Calculated properties

* cubic antiperovskite Sr₃SnO, -1% (001) biaxial strain: MACE-MPA-0 (machine-learned potential) volume 27.1 Å³ per atom
* ordered W₀.₂₅Mo₀.₇₅S₁.₅Se₀.₅ [Imm2], at a pressure of 0.5 GPa: r2SCAN+D3(BJ) mean electron effective mass 0.62 electron masses
* ordered In₀.₅Ga₀.₅S₀.₅Se₀.₅, isolated sheet, biaxial in-plane strain ε = -0.75%: r²SCAN calculated band gap 2.20 eV
* CsAs₄N₃O₆ [P6/mmm], +3.6% shear deformation between [11̄00] and [112̄0]: r²SCAN (remark: doubtful) hole mass (harmonic mean over directions) 2.420 m_e